DFT results

Compound & Case & Method & Remark & Mean reaction energy per molecule [eV] & Reaction energy of putting back the most weakly held molecule [eV] \\
\hline
bare (110) face of tungsten & full inhibitor layer of 1,3-dimethylimidazol-2-ylidene (bound by IMe → C5H7N2* + ½ H2), surface cell area 1.48 nm², 3.4 molecules nm⁻² & rev-vdW-DF2//r²SCAN+rVV10 & r2SCAN+rVV10 missed its lab check on layers' densities and losses; the full layer is bonded otherwise than a lone molecule & -2.29 & -1.72 \\
bare (111) face of platinum & full inhibitor layer of aniline (bound by aniline → aniline*), surface cell area 1.67 nm², 1.8 molecules nm⁻² & rev-vdW-DF2//r²SCAN+rVV10 & r2SCAN+rVV10 missed its lab check on layers' densities and losses & -1.90 & -1.43 \\
amorphous Si₃N₄ with surface densities of 4.3 NH₂ and 4.3 NH per nm² & full inhibitor layer of 1-octanethiol (bound by OctSH + NH2* → C8H17S* + NH3), surface cell area 1.16 nm², 3.4 molecules nm⁻² & rev-vdW-DF2//r²SCAN+rVV10 & r2SCAN+rVV10 missed its lab check on layers' densities and losses; one patch of a glass that a learned potential made; the slab has a lower form; this layer may not form & -0.52 & -0.55 \\
amorphous SiO2 with 4.1 OH per nm² & full inhibitor layer of (dimethylamino)dimethyl(3,3,3-trifluoropropyl)silane (bound by SiMe2(C2H4CF3)(NMe2) + H* → SiC5H10F3* + C2H7N), 1.45 nm² cell, 2.1 molecules per nm² & r²SCAN+rVV10 & this method missed its lab check on layers' densities and losses; one patch of a glass that a learned potential made; the slab has a lower form & -1.15 & -1.19 \\
bare (0001) face of ruthenium & full inhibitor layer of dichlorodimethylsilane (bound by SiMe2Cl2 → SiC2H5Cl2* + ½ H2), surface cell area 1.57 nm², 2.5 molecules nm⁻² & rev-vdW-DF2//r²SCAN+rVV10 & r2SCAN+rVV10 missed its lab check on layers' densities and losses; a denser layer of further products may form; a molecule has in effect broken & -0.74 & -0.55 \\
TiN (100), bare & full inhibitor layer of (diethylamino)trimethylsilane (bound by SiMe3(NEt2) → SiC7H18N* + ½ H2), surface cell area 1.78 nm², 1.7 molecules nm⁻² & RPBE//r²SCAN+rVV10 & r2SCAN+rVV10 missed its lab check on layers' densities and losses; this layer may not form & 1.65 & 2.00 \\
bare (110) face of molybdenum & full inhibitor layer of 1,2,4-triazole (bound by triazole → C2H3N3*), surface cell area 1.54 nm², 2.6 molecules nm⁻² & r²SCAN+rVV10 & this method missed its lab check on layers' densities and losses & -5.01 & -4.76 \\
amorphous Al₂O₃ film surface with an areal OH density of 7.2/nm² & full inhibitor layer of imidazole (bound by imidazole → imidazole*), surface cell area 1.11 nm², 1.8 molecules nm⁻² & rev-vdW-DF2//r²SCAN+rVV10 & r2SCAN+rVV10 missed its lab check on layers' densities and losses; one more molecule would fit; one patch of a glass that a learned potential made; the slab has a lower form & -1.15 & -0.92 \\
bare (111) face of copper & full inhibitor layer of butanoic acid (bound by nPrCOOH → C4H7O2* + ½ H2), surface cell area 1.48 nm², 6.1 molecules nm⁻² & rev-vdW-DF2//r²SCAN+rVV10 & r2SCAN+rVV10 missed its lab check on layers' densities and losses & -0.64 & -0.49 \\
amorphous HfO₂ film surface with an areal OH density of 6.7/nm² & full inhibitor layer of trimethylamine (bound by NMe3 → NMe3*), surface cell area 1.19 nm², 1.7 molecules nm⁻² & rev-vdW-DF2//r²SCAN+rVV10 & r2SCAN+rVV10 missed its lab check on layers' densities and losses; one more molecule would fit; one patch of a glass that a learned potential made; this layer may not form & -0.78 & -0.56 \\